First-principles data

Compound; Symmetry; Case; Functional; Remark; Result
Ta8Pd; I4/mmm; -; HSE06; -; E_f -0.13 eV per atom
beta-MoGe2; I4/mmm; Nb substituting for Mo, 1 in 9; PBEsol; -; density of states within about 0.4 eV of the Fermi energy 0.288 states/eV per atom
(100)-oriented Sr2Ag2NiO2Se2 surface; I4/mmm; slab thickness = 5.9 Å; HSE06; doubtful: it includes the strain energy of another functional's geometry; surface energy per unit area 0.95 J/m²
Ca5Zn2Al; Fmmm; neutral Al-on-Zn antisite defect, 32-atom simulation cell; LDA; -; density of states within about 0.4 eV of the Fermi energy 0.908 states/eV per atom
Mo2Pt4Ni3; C2/m; -; rMS-RPBEl; -; density of states within about 0.4 eV of the Fermi energy 0.673 states/eV per atom
La2Cu2Ga; C2/m; Ag atom occupying a Cu lattice site, 1 in every 14 substituted; PBEsol; -; substitutional energy -0.01 eV
PtSbAs; P213; (001) surface, 6.2 Å film; revTPSS; doubtful: it includes the strain energy of another functional's geometry; surface energy per unit area 0.93 J/m²
ScZr3Zn8; P3m1; Mg atom occupying a Zr lattice site (next to 12 Zn and 4 Zr), 1 in every 9 substituted; LDA; -; density of states within about 0.4 eV of the Fermi energy 0.855 states/eV per atom
Mo4Co3; P6/mmm; -; HISS; -; mean atomic volume 12.8 Å³ per atom
Sc3Te4; Cmmm; -; mBEEF; -; density of states within about 0.4 eV of the Fermi energy 0.409 states/eV per atom
Zn3Al2Si3N8; Pm; -; HSE06; -; E_f -0.63 eV per atom
ordered InTe0.5Se0.5; P-3m1; 2D form, 2-layer-thick film; rev-vdW-DF2; -; conduction band minimum below the vacuum level 4.97 eV